Within DFT-PBEsol, tetragonal CuMn2InTe4 [I-42m] is found to have a calculated band gap of 0.71 eV.
Within MACE-MPA-0+D3(BJ) (machine-learned potential), monoclinic AlBr2I [C2/m] is found to have an average volume per atom of 29.7 A^3/atom.